DFT results

Calculations on a (211) slab of actinium aluminum oxide (AcAlO3) in Pm-3m (against: InP) with band alignment (HSE06, as a correction to r2SCAN) yield a ΔE_c relative to InP (HSE06) of 2.74 eV, a HSE06 valence band offset (hole barrier) from InP of 1.49 eV and a HSE06 min(CBO, VBO) vs. InP of 1.49 eV. With band alignment (HSE06, as a correction to r2SCAN+rVV10), we obtain for a (101) slab of LiSbClF5 in P1 (against: InP) a ΔE_c relative to InP (HSE06) of -0.77 eV, a HSE06 valence band offset (hole barrier) from InP of 4.62 eV and a HSE06 min(CBO, VBO) vs. InP of -0.77 eV. Calculations on a (11-20) slab of magnesium aluminum tantalum oxide (Mg2AlTaO6) in R3 (against: InP) with band alignment (HSE06, as a correction to r2SCAN) yield a ΔE_c relative to InP (HSE06) of 1.92 eV, a HSE06 valence band offset (hole barrier) from InP of 2.96 eV and a HSE06 min(CBO, VBO) vs. InP of 1.92 eV.